{"formula": "CdCoAs2O7", "sg": "C2/c", "xc": "PBE+U", "V/N [Å³ per atom]": 15.7}